Calculated properties

crystal; case; functional; remark; result
oxygen vacancy close to the Si(001)–SiO2 interface in structural model 2; distance to interface 1 = 5.2 Å, in a-SiO2, Si coordination number 2; HISS; "one site in one model; the same calculation in HSE06 missed its lab check"; effective U for charge state +1 -2.10 eV
interstitial molecular O2 in amorphous InGaZnO4 quenched at 270 K/ps; adjacent to a void, where the charge 0 state is a triplet O2 molecule with no metal bound to either O; HISS; "a learned potential made the glass; not checked against measurements, and a related check on crystals missed; one site in one model"; effective U of the defect 0.15 eV
interstitial hydrogen near the interface between amorphous HfO2 and the underlying amorphous SiO2; within amorphous SiO2, 2.3 Å off interface 2, attached to 1 O in charge state q = +1, to 1 Si in charge state q = -1; TASK; "one site in one model; includes a wider rearrangement of the stack; the H stays a proton, with its electrons on the stack's own atoms; not converged with the cell's size; its depth differs with its charge; the same calculation in HSE06 missed its lab check"; effective U for charge state 0 -3.89 eV
interstitial hydrogen near the interface between amorphous Al2O3 and the underlying amorphous SiO2; within amorphous SiO2, 1.5 Å off interface 2, attached to 1 O in charge state q = +1, to 1 Al in charge state q = -1; HSE06; "one site in one model; its depth differs with its charge; this method missed its lab check"; effective U for charge state 0 -3.90 eV
an O vacancy near the interface of SiO2 on Si0.75Ge0.25(001) strained to Si; 4.5 Å into the amorphous SiO2 from interface 2, at a site bonded to 2 Si; r2SCAN; "one site in one model; not converged with the cell's size; the same calculation in HSE06 missed its lab check"; effective U for charge state +1 -1.85 eV
O interstitial in amorphous In-Ga-O (In:Ga = 2:1); at a site where it relaxes in charge state 0 to a peroxide ion, with O–In bonds of 2.10 and 2.12 Å on one O and 2.27 and 2.33 Å on the other; DD-PBE0; "a learned potential made the glass; not checked against measurements, and a related check on crystals missed; a single hole may be bound too weakly; one site in one model"; effective U of the defect -0.95 eV
amorphous gallium zinc oxide (2:1 Ga:Zn) with one O replaced by N; nearest neighbors of the original O atom: Ga (1.94 Å), Zn (1.97 Å), Zn (1.98 Å), Ga (2.13 Å); r2SCAN; "a learned potential made the glass; not checked against measurements, and a related check on crystals missed; a single hole may be bound too weakly; one site in one model"; effective U of the defect 0.07 eV
amorphous gallium zinc oxide (1:1 Ga:Zn) with one O replaced by N; on a host O site, original nearest neighbours Ga (1.92 Å), Ga (1.96 Å), Zn (2.00 Å) and Zn (2.21 Å); HSE06; "a learned potential made the glass; not checked against measurements, and a related check on crystals missed; a single hole may be bound too weakly; one site in one model"; effective U of the defect 0.23 eV
amorphous indium gallium oxide (1:1 In:Ga) with one O replaced by N; 7-site average, replaced O surrounded by 1 In and 2 Ga; HSE06; "a learned potential made the glass; not checked against measurements, and a related check on crystals missed; a single hole may be bound too weakly"; effective U of the defect -0.26 eV
a-Ga2O3:O_i; at a site where it relaxes in charge state 0 to a peroxide ion, with O–Ga bonds of 1.97 and 1.98 Å on one O and 1.94 and 1.95 Å on the other; HSE06 (relaxed in HSE06); "a learned potential made the glass; not checked against measurements, and a related check on crystals missed; one site in one model"; effective U of the defect -0.60 eV
N_O in amorphous In-Ga-Zn-O (In:Ga:Zn = 3:1:2); parent site O, CN = 4: Ga (1.95 Å), In (2.08, 2.19, 2.27 Å); DD-PBE0; "a learned potential made the glass; not checked against measurements, and a related check on crystals missed; a single hole may be bound too weakly; one site in one model"; effective U of the defect -0.88 eV
Si3≡Si• dangling bond near the HfSiO4/Si(001) interface; 0.6 Å from the bottom HfSiO4/Si(001) interface (interface 2), on the Si side; HSE06; "one site in one model; this method failed its lab check"; effective U for charge state 0 0.76 eV
Si vacancy near the interface of pseudomorphic Si0.75Ge0.25 on Si(001); 3.4 Å deep in Si0.75Ge0.25, measured from interface 1, 4-fold coordinated by Si; HSE06; "one site in one model; a nearby site is lower; a lower state of another sort isn't counted; this method missed its lab check"; "effective U for charge state +1 0.05 eV; effective U for charge state 0 0.82 eV; effective U for charge state -1 -0.47 eV"
oxygen interstitial (O_i) in a-In-Ga-Zn-O with In:Ga:Zn = 2:1:2; site with a peroxide configuration at q = 0, O–Zn and O–In bonds of 2.00 and 2.14 Å on one O and 1.93 and 2.27 Å on the other, respectively; HSE06 (relaxed in HSE06); "a learned potential made the glass; not checked against measurements, and a related check on crystals missed; one site in one model"; effective U of the defect -0.88 eV
O interstitial in amorphous In-Zn-O (In:Zn = 5:1); at a site where it rests at charge 0 as a peroxide ion, with O bonded to In at 2.24 Å, In at 2.26 Å, In at 2.48 Å, and O bonded to Zn at 1.99 Å, In at 2.16 Å, In at 2.47 Å; r2SCAN; "a learned potential made the glass; not checked against measurements, and a related check on crystals missed; a single hole may be bound too weakly; one site in one model; a lower form of another sort isn't counted"; effective U of the defect -0.16 eV
Ge-centred dangling bond with O₂Ge back-bonds near the interface of GeO2 on Ge(001), model #2; d_int = 1.2 Å (in a-GeO2, from interface #1); HISS; "one site in one model; the same calculation in HSE06 missed its lab check"; effective U for charge state 0 -0.09 eV
O interstitial in amorphous Ga-Zn-O (Ga:Zn = 5:1); at a site where it relaxes in charge state 0 to a peroxide ion, with O–Ga bonds of 1.93 and 1.95 Å on one O and 2.02 and 2.04 Å on the other; HSE06 (relaxed in HSE06); "a learned potential made the glass; not checked against measurements, and a related check on crystals missed; one site in one model; includes a lasting rearrangement of the glass"; effective U of the defect -0.57 eV
an As vacancy near the interface of Al2O3 on cation-terminated In0.5Ga0.5As(001); 4.8 Å into the In0.5Ga0.5As from interface 2, the lower cation-terminated (001) face of In0.5Ga0.5As against Al2O3, at a site bonded to 2 Ga + 2 In; TASK; "one site in one model; the same calculation in HSE06 missed its lab check"; effective U for charge state +2 -0.66 eV
Ge vacancy close to the interface of a Si0.5Ge0.5 epilayer pseudomorphically strained to Si(001); d_int = 0.7 Å in Si0.5Ge0.5 (interface #1), 1NN shell: 1 Ge, 3 Si; HISS; "one site in one model; a nearby site is lower; a lower state of another sort isn't counted; includes a wider rearrangement of the stack; the same calculation in HSE06 missed its lab check"; effective U for charge state -1 0.28 eV
N on O's site in amorphous In-Ga-Zn oxide (In:Ga:Zn = 2:2:1); at an O site originally bonded to Zn at 1.91 Å, In at 2.14 Å, In at 2.18 Å, In at 2.25 Å; r2SCAN; "a learned potential made the glass; not checked against measurements, and a related check on crystals missed; a single hole may be bound too weakly; one site in one model"; effective U of the defect 0.31 eV
oxygen interstitial (O_i) in a-In-Ga-Zn-O with In:Ga:Zn = 5:1:3; at a site where it rests at charge 0 as a peroxide ion, with O bonded to Ga at 2.03 Å, Zn at 2.14 Å, In at 2.37 Å, and O bonded to Zn at 2.13 Å, Zn at 2.21 Å, In at 2.31 Å; DD-PBE0; "a learned potential made the glass; not checked against measurements, and a related check on crystals missed; a single hole may be bound too weakly; one site in one model"; effective U of the defect -0.59 eV
interstitial hydrogen near the interface between amorphous ZrO2 and the underlying amorphous Al2O3; within amorphous ZrO2, 5.8 Å off interface 2, attached to 1 O in charge state q = +1, to 2 Zr in charge state q = -1; HISS; "one site in one model; the H stays a proton, with its electrons on the stack's own atoms; the same calculation in HSE06 missed its lab check"; effective U for charge state 0 -1.27 eV
N on O's site in amorphous Ga-Zn oxide (Ga:Zn = 1:2); at an O site originally bonded to Ga at 1.83 Å, Ga at 1.85 Å, Zn at 1.99 Å; r2SCAN; "a learned potential made the glass; not checked against measurements, and a related check on crystals missed; a single hole may be bound too weakly; one site in one model"; effective U of the defect 0.37 eV
interstitial C near SiO2 on the (0001) and (000-1) faces of 4H-SiC; 0.7 Å into the 4H-SiC from interface 2, the C face, (000-1), of 4H-SiC against SiO2, bonded to 1 C + 3 Si at charge +2, bonded to 1 C + 1 H + 2 Si at charge -2; HSE06; "one site in one model; the defect moves or rebonds away from this site; its depth differs with its charge; this method missed its lab check"; "effective U for charge state 0 1.39 eV; effective U for charge state -1 1.09 eV"